First-principles data

Within r2SCAN, an In atom (neighbours O at 2.12, 2.12, 2.15, 2.16 and 2.23 Å; nearest metal Zn at 3.19 Å; 3.91 Å from the defect) at an O vacancy holding one H (charge 0; as H on metal; the missing O was bonded to 1 In and 2 Zn; nearest metals Zn at 1.8 Å, In at 1.9 Å, Zn at 2.1 Å, Zn at 2.5 Å and Zn at 3.2 Å) in low-density amorphous structure of InGaZnO4 at 5.24 grams per cubic centimetre (remark: not checked against measurements; a learned potential made the glass; this method's Ga and In couplings were 30 to 70% too small in two measured radicals; the isotropic part lacks core polarization; this form is never the stable one in HSE06) is found to have an isotropic ¹¹⁵In hyperfine coupling of 74.3 MHz, a principal ¹¹⁵In hyperfine value (smallest in size) of 72.3 MHz, a principal ¹¹⁵In hyperfine value (middle in size) of 72.5 MHz and a principal ¹¹⁵In hyperfine value (largest in size) of 77.9 MHz. interstitial H segregated to the (112)[1-10] STGB of the θ phase CuAl2 (one solute atom per 0.83 nm²) was studied in r2SCAN (remark: not checked against measurements; the fracture surfaces are metastable), where its Rice-Wang change in the work of separation per solute atom (negative if embrittling) (solute at its most stable site on either fracture surface) equals -0.71 eV, its change in the work of separation per area (solute at its most stable site on either fracture surface) equals -0.14 J/m² and its free-surface segregation energy from an interstitial site in bulk CuAl2 (negative if bound) (solute at its most stable site on either fracture surface) equals -0.84 eV. Within r2SCAN with semicore states, an O atom (bonded to 2 Ga and 1 Zn at 1.80 to 1.99 Å) in amorphous Ga-Zn oxide (Ga:Zn = 2:1) (defect-free, quenched sample 2) (remark: such values missed their lab check; a learned potential made the glass) is found to have a quadrupole coupling C_Q of ¹⁷O of 6.25 MHz. An In atom (bonded to 6 O; 3.49 Å from the defect) at interstitial H (charge +1; as a hydroxyl; nearest metals Ga at 2.5 Å, Ga at 2.6 Å, Ga at 2.6 Å, In at 2.8 Å and In at 2.9 Å) in amorphous In-Ga oxide (In:Ga = 2:1) was studied in r2SCAN (remark: not checked against measurements; a learned potential made the glass; without the cell's charged background, about 0.2 eV higher per unit of positive charge; with the core hole its sign may differ), where its initial-state In 1s binding-energy shift (relative to its element's mean in the defect-free film) equals -0.41 eV and its initial-state In 1s binding-energy shift (relative to the same atom without the defect) equals 0.03 eV. the gas-phase dissociation Fe(allyl)2⁺ (rearranged) → Fe(allyl) + allyl⁺ was studied in ωB97M-V//ωB97X-D3(BJ) (remark: not checked against measurements; a ground state's spin is unsure), where its dissociation energy at 0 K equals 4.99 eV. H_i–C_Si in Si (net spin 0 μB at charge +1 and 1 μB at charge 0) was studied in DD-r2SCAN (remark: such values missed their lab check), where its vertical emission energy if radiative (electron capture at charge +1) equals 0.92 eV, its vertical photoionization energy (electron release from charge 0) equals 1.10 eV and its vertical photoionization energy (hole release from charge +1) equals 0.23 eV. Within PBE0-D3(BJ)//ωB97X-D3(BJ), the gas-phase dissociative ionization e⁻ + Ru(allyl)Cl(CO) → RuCl(CO) + allyl⁺ + 2 e⁻ (remark: not checked against measurements; a ground state's spin is unsure) is found to have a thermochemical threshold energy at 0 K of 11.37 eV. InClBr⁺ formation from gas-phase InClBr2 (e⁻ + InClBr2 → InClBr⁺ + Br + 2e⁻) was studied in B2GP-PLYP-D3(BJ)//ωB97X-D3(BJ) (remark: not checked against measurements), where its thermochemical threshold energy at 0 K equals 11.09 eV. the reaction SiOCH(CH3)2* → CH3CH(CH3)O* + Si* on Si-terminated C49-TiSi2(021) (axes a < c < b) was studied in r2SCAN+rVV10//rev-vdW-DF2 (remark: not checked against measurements), where its reaction energy (each species adsorbed separately) equals -0.29 eV. The point defect Cl_C in 3C-SiC (charge +1, no free-carrier scattering, 1e20 defects/cm³) was studied in HSE06 (partly with r2SCAN force constants) + T-matrix and Boltzmann transport (remark: the same calculation in r2SCAN missed its lab check on dopants that give free carriers; the defect's scattering is probably a little low; may not be converged in the phonon mesh; from a small supercell, whose images affect the defect strongly), where its lattice thermal conductivity at 300 K (free paths limited by boundaries to 20 nm) equals 29.4 W/(m K), its lattice thermal conductivity at 300 K (free paths limited by boundaries to 100 nm) equals 62.3 W/(m K) and its lattice thermal conductivity at 300 K (free paths limited by boundaries to 1000 nm) equals 108 W/(m K). Within rev-vdW-DF2, the surface reaction Al(C2H5)Cl2_ads → Al(C2H5)Cl_ads + Cl_ads on Al3Sc(111), Al/Sc termination is found to have a Al-Cl distance in the transition state (breaking bond) of 3.32 Å, a magnitude of the transition state's imaginary frequency (rigid slab) of 41 cm-1, a net Bader charge on the adsorbate in the transition state of -1.24 e and a zero-point correction to the forward barrier of -0.01 eV. Within r2SCAN on r2SCAN+rVV10 geometries, a Hf atom (in C9H24HfN3; bonded to 3 N, and to 2 N of the surface) of the adsorbed product of the step N-H* + Hf(NEtMe)4 → N-Hf(NEtMe)3* + HNEtMe on α-cristobalite SiO2(101) with 4.9 NH2 per nm² (coverage 0.61 per nm²) (remark: one of several forms of this termination; the surface is metastable, as it has a lower form; the product may have lower forms) is found to have a Bader charge of Hf (ground state) of 2.38 e, a Bader charge of Hf (with the core hole, counting its charge) of 2.38 e and an adsorbate's gain of Bader electrons with the core hole (which overstates the charge transfer) of 0.26. Within PBEsol, Pd4S (P-421c) (r2SCAN structure) is found to have a ballistic conductance per area (across the (001) plane) of 0.246 ×10¹⁵ S/m², a ballistic conductance per area (across the (100) plane) of 0.375 ×10¹⁵ S/m², a ballistic conductance per area (across the (110) plane) of 0.393 ×10¹⁵ S/m², a ballistic conductance per area (across the (101) plane) of 0.345 ×10¹⁵ S/m² and a ballistic conductance per area (across the (111) plane) of 0.365 ×10¹⁵ S/m². Within harmonic transition-state theory on RPBE//rev-vdW-DF2, the surface reaction CH3CCH_ads → CH3CC_ads + H_ads on RhAl(110), Al/Rh termination is found to have a log10 of the forward rate constant in s⁻¹ (200 °C) of 1.3, a log10 of the forward rate constant in s⁻¹ (300 °C) of 3.6, a log10 of the forward rate constant in s⁻¹ (400 °C) of 5.2, a log10 of the backward rate constant in s⁻¹ (300 °C, per site at unit coverages) of 6.5 and a log10 of the reaction probability per collision from the gas (300 °C) of -1.6. Within LAK + Landauer transport, the Σ3 (111)[1-10] symmetric tilt grain boundary in rock-salt HfN (remark: the same calculation in r2SCAN missed its lab check on pure metals' clean boundaries) is found to have a specific resistance of 0.819 fΩ m², a mean electron reflection probability of 49.1 % and a Landauer conductance per area of 0.5999 ×10¹⁵ S/m². Within HSE06 ΔSCF on r2SCAN+rVV10 geometries, a Cl atom (bonded to Mo) of intact adsorbed MoO2Cl2 on hydroxylated monoclinic ZrO2(-111) surface (4.5 bridging OH/nm²) (coverage 0.75 per nm²) (remark: not checked against measurements; a bond of the surface opens) is found to have a core-level Cl 2p3/2 binding-energy shift (relative to Cl bonded to Mo in gaseous MoO2Cl2) of -2.77 eV.